Formula & Symmetry & Theory & Result \\
\hline
MgCdPbZnSe$_{4}$ & No. 82 & hybrid DFT (HSE06) & density 5.183 g/cm³; mean distance to the nearest neighbour 2.578 Å; lattice constant a 6.254 Å; lattice constant c 11.88 Å; mean distance from Mg to its 4 nearest neighbours 2.596 Å; mean distance from Cd to its 4 nearest neighbours 2.681 Å \\
Si$_{3}$Ge$_{2}$Sn & No. 119 & PET-MAD-S 1.6 (machine-learned potential) & lowest optical phonon at the zone centre (negative if imaginary) 72.65 cm⁻¹; mean lattice thermal conductivity at 300 K 26.46 W/(m K); lattice thermal conductivity across the c axis at 300 K 31.38 W/(m K); mean lattice thermal conductivity at 300 K with a single isotope of each element 29.24 W/(m K) \\